{"formula": "(111) L12 PtFe3 surface", "case": "slab thickness = 4.3 Å", "xc": "DFT-PBE", "mean distance to the nearest neighbour [Å]": 2.609, "distance between the film's outermost nuclei [Å]": 2.172, "shortest distance between two atoms [Å]": 2.596}